Calculated properties

1. Cs2AgTaTe4 (space group Fddd): an optimally tuned hybrid (PBE-based) tuned percentage of short-range HF exchange 31.5 %, Wannier spread Ω of the orbital used for tuning 3.45 Å²
2. Nb3Sr2RbO10 (space group #123): r2SCAN ρ_calc 4.93 g/cc, E_compound − E_competing phases -5 meV per atom, cohesion energy 6.31 eV per atom
3. Fe7Nb6 μ phase, (0001)-oriented surface: RPBE DFT (RPBE) adsorption energy for H* -0.73 eV, DFT (RPBE) adsorption energy for S* -2.95 eV, RPBE adsorption energy difference E_ads(H) − E_ads(S) 2.23 eV
4. Al2MnHg4Te8 (space group #119): r2SCAN+rVV10 formation enthalpy -0.3 eV per atom
5. cubic V2HfO7 (space group #205), (100)-oriented surface, on: anion: r2SCAN+U CH3 adsorption energy at an anion site 0.74 eV
6. NaPF6 (space group #225): HSE06 calculated band gap E_g 9.9 eV
7. sillimanite (Al2SiO5) (space group Pnma): r2SCAN formation enthalpy -3.2 eV per atom; vs expt.: formation enthalpy -2589.1 kJ/mol (sillimanite, 298 K)
8. Rh8Ag7NaS16 (space group #8): r2SCANh calculated band gap E_g 1.5 eV
9. Al2Pd5Si (space group #55), N_{i}: r2SCAN binding energy for single-N insertion -1.34 eV, relaxation volume of one N interstitial 9.6 Å^3, change in total magnetization of the cell upon insertion of one N atom 0.00 μ_B
10. Sn2HgMgP4 (space group #82), (100)-oriented surface: the study of adsorption in HSE06 (starting from r2SCAN's structures) adsorption energy E_ads of CO calculated with the HSE06 hybrid functional -0.31 eV
11. Ni2MgLaGe2 (space group #164), (10-11)-oriented surface, no spin: r2SCAN electron work function 3.6 eV
12. Al2Nb3C (space group #213), (211)-oriented surface: r2SCAN electron work function 3.8 eV
13. SnNi10P3 (space group #164), (0001)-oriented surface: RPBE adsorption energy of OH calculated with the RPBE functional -0.36 eV, DFT (RPBE) adsorption energy for Cl* -1.20 eV, DFT-RPBE adsorption energy of atomic chlorine minus that of OH -0.841 eV
14. Al9Co2 (space group #14): r2SCAN atomic volume 15 A^3/atom
15. AlTl7Sb8 (space group #216): r2SCAN+rVV10 shear modulus 18 GPa, modulus of elasticity in tension 46 GPa
16. Cd2ZnS3 (space group Imm2): r2SCAN calculated minimum direct energy gap 1.77 eV
17. Ga2Ca3P4 (space group #15): r2SCAN+rVV10 elongation of the equilibrium crystal shape 1.05, ECS flatness 1.11, percentage area of the main crystallographic form in the equilibrium habit 22 %, weighted surface energy γ̄ (Wulff shape) 0.838 J m⁻², formation energy E_f of 5 nm NPs -0.902 eV per atom, Wulff crystal sphericity 0.92
18. ZnBeSi2N4 (space group Pc): HSE06+D3 atomic volume 9 A^3/atom
19. NbTiC2 (space group #166): PBEsol magnetization M 0.0 μB per atom
20. L12 Al3Sc: MS2 ρ_calc 3.07 g/cc, Fermi-level density of states 0.31 per eV per atom; vs expt.: density 3.032 g/cm³ (X-ray density)
21. NiGe2 (space group Cmce): RPBE (remark: on (111)) electrochemical double layer capacitance per unit area at the RPBE level 15.2 μF/cm², PZC (RPBE) -0.23 V
22. Cu4Sr3Ge4 (space group #71), (114)-oriented surface: r2SCAN+rVV10 surface formation energy 1.0 J m⁻²
23. Y12Co6Te (space group Im-3): r2SCAN atomic volume 24 A^3/atom
24. Ir3Th (space group #166): r2SCAN shear modulus 65 GPa, modulus of elasticity in tension 178 GPa